[r²SCAN] Pb₂Ag₂Bi₂Se₃S₃ (Pm): mean bond length between the Pb site and its 10 nearest neighbours = 3.302 Å